DFT results

According to DD-PBE0 on r2SCAN geometries, an extra Rb atom in porous organosilicate glass (SiCOH) with two methyl groups to three Si (Fermi level at mid-gap) (remark: not checked against measurements; the glass is a bond-switching model) has a ground-state charge state of 1 e.